Simulation summary

We ran ωB97X-D3(BJ) on gaseous RuO2F⁺ (triplet, cation of: fluorodioxoruthenium) (remark: a ground state's spin is unsure) and found that its minimum Ru–O distance between central atom and ligand is 1.612 angstrom, its max. central atom-ligand distance d(Ru-O) is 1.643 angstrom, its R_Ru–F is 1.791 angstrom, its min ∠F-Ru-O is 115 deg, its largest fluorine–ruthenium–oxygen bond angle is 126 deg and its O-Ru-O bond angle is 120 deg.